Computed values

[r2SCAN+U] Fe6O13Sr4 in Iba2, No. 45: shear modulus = 57.9 GPa, Young's modulus E = 151 GPa, Poisson's ratio (μ) = 0.30, density = 5.09 g/cm3, bulk modulus of elasticity = 123 GPa, elastic anisotropy (universal index) = 0.73